DFT results

PET-MAD (a learned potential) predicts that oxygen on Re(0001) at +1% strain has an Ead of O at 1/4 ML coverage of -4.99 eV, a differential adsorption energy of oxygen on going from 1/4 to 1/2 monolayer of -4.81 eV, a ΔE_ads(O, 1/2 → 1 ML) of -3.88 eV and an out-of-plane O vibration frequency at 1/4 monolayer of 533 cm-1.
r2SCAN (our DFT code, four layers) gives oxygen on Rh_ML/Ir(111) an Ead of O at 1/4 ML coverage of -2.12 eV, a differential adsorption energy of oxygen on going from 1/4 to 1/2 monolayer of -1.76 eV, a ΔE_ads(O, 1/2 → 1 ML) of -1.03 eV, an adsorption-induced work-function shift ΔΦ at θ = 1/4 ML of 0.50 eV and an out-of-plane O vibration frequency at 1/4 monolayer of 470 cm-1.
PET-MAD (a learned potential) predicts that oxygen on Pt_ML/Os(0001) has an Ead of O at 1/4 ML coverage of -1.77 eV, a differential adsorption energy of oxygen on going from 1/4 to 1/2 monolayer of -0.959 eV, a ΔE_ads(O, 1/2 → 1 ML) of 0.0905 eV and an out-of-plane O vibration frequency at 1/4 monolayer of 420 cm-1.
r2SCAN (our DFT code) gives O/Ag(111) (ε = +5%) an Ead of O at 1/4 ML coverage of -0.555 eV and an adsorption-induced work-function shift ΔΦ at θ = 1/4 ML of 0.92 eV.
HSE06 (our DFT code) gives O/Ir(111) (ε = +2.6%) an Ead of O at 1/4 ML coverage of -1.48 eV and an adsorption-induced work-function shift ΔΦ at θ = 1/4 ML of 0.22 eV.
BEEF-vdW (Quantum ESPRESSO) predicts that O/Cr(110) (ε = +3%) has an Ead of O at 1/4 ML coverage of -4.33 eV, a differential adsorption energy of oxygen on going from 1/4 to 1/2 monolayer of -3.81 eV, an adsorption-induced work-function shift ΔΦ at θ = 1/4 ML of 0.24 eV and an out-of-plane O vibration frequency at 1/4 monolayer of 484 cm-1.
PET-MAD (a learned potential) gives oxygen on a monolayer of Cd on Au(111) an Ead of O at 1/4 ML coverage of -2.16 eV, a differential adsorption energy of oxygen on going from 1/4 to 1/2 monolayer of -1.96 eV, a ΔE_ads(O, 1/2 → 1 ML) of 0.492 eV and an out-of-plane O vibration frequency at 1/4 monolayer of 354 cm-1.
the mean of r2SCAN and BEEF-vdW predicts that O/Cu(111) (ε = +1%) has an Ead of O at 1/4 ML coverage of -1.60 eV, a differential adsorption energy of oxygen on going from 1/4 to 1/2 monolayer of -0.307 eV, a ΔE_ads(O, 1/2 → 1 ML) of 1.11 eV, an adsorption-induced work-function shift ΔΦ at θ = 1/4 ML of 0.99 eV, an out-of-plane O vibration frequency at 1/4 monolayer of 458 cm-1 and a layer inversion energy for the two outermost layers under adsorbed oxygen of 0.00 eV atom⁻¹.
the mean of r2SCAN and BEEF-vdW predicts that oxygen on Pt_ML/Ir(111) has an Ead of O at 1/4 ML coverage of -0.636 eV, a differential adsorption energy of oxygen on going from 1/4 to 1/2 monolayer of -0.0829 eV, a ΔE_ads(O, 1/2 → 1 ML) of 1.02 eV, an adsorption-induced work-function shift ΔΦ at θ = 1/4 ML of 0.40 eV, an out-of-plane O vibration frequency at 1/4 monolayer of 452 cm-1 and a layer inversion energy for the two outermost layers under adsorbed oxygen of -0.071 eV atom⁻¹.
r2SCAN (our DFT code) gives oxygen adsorbed on Al(111) with a subsurface Re layer an Ead of O at 1/4 ML coverage of -4.47 eV and an out-of-plane O vibration frequency at 1/4 monolayer of 474 cm-1.
r2SCAN (our DFT code, free layers: 2, k points: 12, layers: 4) predicts that O/Pt(111) (ε = -3%) has an Ead of O at 1/4 ML coverage of -0.906 eV, a differential adsorption energy of oxygen on going from 1/4 to 1/2 monolayer of -0.618 eV, a ΔE_ads(O, 1/2 → 1 ML) of 1.43 eV, an adsorption-induced work-function shift ΔΦ at θ = 1/4 ML of 0.08 eV and an out-of-plane O vibration frequency at 1/4 monolayer of 496 cm-1.
the mean of r2SCAN and BEEF-vdW gives an O adlayer on a monolayer Fe film on Ag(111) under an imposed strain of -4.8% an Ead of O at 1/4 ML coverage of -3.89 eV, a differential adsorption energy of oxygen on going from 1/4 to 1/2 monolayer of -3.23 eV, a ΔE_ads(O, 1/2 → 1 ML) of -1.82 eV, an adsorption-induced work-function shift ΔΦ at θ = 1/4 ML of 0.48 eV, an out-of-plane O vibration frequency at 1/4 monolayer of 383 cm-1 and a layer inversion energy for the two outermost layers under adsorbed oxygen of 1.4 eV atom⁻¹.
PET-MAD (a learned potential) predicts that oxygen adsorbed on Ir(111) with a subsurface Re layer has an Ead of O at 1/4 ML coverage of -2.49 eV, a differential adsorption energy of oxygen on going from 1/4 to 1/2 monolayer of -2.02 eV, a ΔE_ads(O, 1/2 → 1 ML) of -0.563 eV and an out-of-plane O vibration frequency at 1/4 monolayer of 458 cm-1.
BEEF-vdW (VASP) gives oxygen adsorbed on Th(111) an Ead of O at 1/4 ML coverage of -5.34 eV, an adsorption-induced work-function shift ΔΦ at θ = 1/4 ML of -0.0055 eV and an out-of-plane O vibration frequency at 1/4 monolayer of 341 cm-1.
PET-MAD (a learned potential) predicts that oxygen on a +4% strained molybdenum (110) surface with a layer of tantalum just beneath the top atomic layer has an Ead of O at 1/4 ML coverage of -5.22 eV, a differential adsorption energy of oxygen on going from 1/4 to 1/2 monolayer of -4.87 eV, a ΔE_ads(O, 1/2 → 1 ML) of -4.30 eV and an out-of-plane O vibration frequency at 1/4 monolayer of 437 cm-1.
r2SCAN (VASP) predicts that oxygen on Mo_ML/Pd/Pt(111) has an Ead of O at 1/4 ML coverage of -4.29 eV and a differential adsorption energy of oxygen on going from 1/4 to 1/2 monolayer of -4.28 eV.
the mean of r2SCAN and BEEF-vdW gives an O adlayer on a monolayer Co film on Rh(111) under an imposed strain of -4% an Ead of O at 1/4 ML coverage of -2.80 eV, a differential adsorption energy of oxygen on going from 1/4 to 1/2 monolayer of -1.53 eV, a ΔE_ads(O, 1/2 → 1 ML) of -1.64 eV, an adsorption-induced work-function shift ΔΦ at θ = 1/4 ML of 0.50 eV and a layer inversion energy for the two outermost layers under adsorbed oxygen of 0.35 eV atom⁻¹.
BEEF-vdW (VASP, free layers: 2, layers: 4) gives oxygen adsorbed on Zr(0001) an Ead of O at 1/4 ML coverage of -5.74 eV, an adsorption-induced work-function shift ΔΦ at θ = 1/4 ML of -0.09 eV and an out-of-plane O vibration frequency at 1/4 monolayer of 410 cm-1.
the mean of r2SCAN and BEEF-vdW predicts that oxygen on a monolayer of Pt on Pd(111) has an Ead of O at 1/4 ML coverage of -1.14 eV, a differential adsorption energy of oxygen on going from 1/4 to 1/2 monolayer of -0.438 eV, a ΔE_ads(O, 1/2 → 1 ML) of 0.701 eV, an adsorption-induced work-function shift ΔΦ at θ = 1/4 ML of 0.12 eV, an out-of-plane O vibration frequency at 1/4 monolayer of 463 cm-1 and a layer inversion energy for the two outermost layers under adsorbed oxygen of -0.11 eV atom⁻¹.
HSE06 (our DFT code) gives oxygen on Al(111) at +10.5% strain an Ead of O at 1/4 ML coverage of -4.16 eV, a differential adsorption energy of oxygen on going from 1/4 to 1/2 monolayer of -4.65 eV, a ΔE_ads(O, 1/2 → 1 ML) of -5.28 eV and an adsorption-induced work-function shift ΔΦ at θ = 1/4 ML of -0.10 eV.
the mean of r2SCAN and BEEF-vdW gives O/Pd(111) (ε = +1%) an Ead of O at 1/4 ML coverage of -1.45 eV, a differential adsorption energy of oxygen on going from 1/4 to 1/2 monolayer of -0.715 eV, a ΔE_ads(O, 1/2 → 1 ML) of 0.508 eV, an adsorption-induced work-function shift ΔΦ at θ = 1/4 ML of 0.55 eV, an out-of-plane O vibration frequency at 1/4 monolayer of 432 cm-1 and a layer inversion energy for the two outermost layers under adsorbed oxygen of 0.00 eV atom⁻¹.
r2SCAN (our DFT code) gives an O adlayer on a monolayer Ti film on Ir(111) under an imposed strain of +3% an Ead of O at 1/4 ML coverage of -6.86 eV, a differential adsorption energy of oxygen on going from 1/4 to 1/2 monolayer of -5.77 eV, a ΔE_ads(O, 1/2 → 1 ML) of -5.33 eV, an adsorption-induced work-function shift ΔΦ at θ = 1/4 ML of 0.30 eV and an out-of-plane O vibration frequency at 1/4 monolayer of 498 cm-1.
PET-MAD (a learned potential) predicts that an O adlayer on a monolayer Al film on Ru(0001) under an imposed strain of +3% has an Ead of O at 1/4 ML coverage of -5.25 eV, a differential adsorption energy of oxygen on going from 1/4 to 1/2 monolayer of -5.34 eV, a ΔE_ads(O, 1/2 → 1 ML) of -6.04 eV and an out-of-plane O vibration frequency at 1/4 monolayer of 387 cm-1.
PET-MAD (a learned potential) gives oxygen on a +4% strained technetium (0001) surface with a layer of platinum just beneath the top atomic layer an Ead of O at 1/4 ML coverage of -5.12 eV, a differential adsorption energy of oxygen on going from 1/4 to 1/2 monolayer of -4.65 eV, a ΔE_ads(O, 1/2 → 1 ML) of -3.92 eV and an out-of-plane O vibration frequency at 1/4 monolayer of 476 cm-1.